Computed values

rutile SnO₂, substitutional La impurity at the Sn site, charge -1 | r2SCAN | distance from La to O (the 2 nearest O): 2.27 Å | stretching force constant between La and O (the 2 nearest O): 7.5 eV/Å² | distance from La to O (the 3rd to 4th nearest O): 2.30 Å | stretching force constant between La and O (the 3rd to 4th nearest O): 7.0 eV/Å² | distance from La to O (the 5th to 6th nearest O): 2.37 Å | stretching force constant between La and O (the 5th to 6th nearest O): 4.9 eV/Å²